Simulation summary

- Y2Ni4AlSi3 in P-4m2, +1.6% biaxial strain in the (001) plane, other dimensions held: DFT-r2SCAN energy difference ΔE with respect to the unstrained lattice 6.989 meV per atom, average in-plane stress (tensile positive) 4.688 GPa
- ordered Zr0.5Hf0.5SeTe in P2/m, +1.5% uniaxial strain along [100]: vdW-DF3-opt1 energy difference ΔE with respect to the unstrained lattice 0.636 meV per atom, axial stress under uniaxial loading (tensile positive) 0.505 GPa
- Fe7Pt in Cmmm, -2% biaxial strain in the (010) plane: MEAM (force field) (remark: doubtful: it relaxed to a cell whose proportions differ from the given one's by over 8%) energy difference ΔE with respect to the unstrained lattice 10.15 meV per atom, average in-plane stress (tensile positive) -6.939 GPa
- NiGe in P213, +2% uniaxial strain along [111], other dimensions held: DFT-r2SCAN energy difference ΔE with respect to the unstrained lattice 3.235 meV per atom, axial stress under uniaxial loading (tensile positive) 3.942 GPa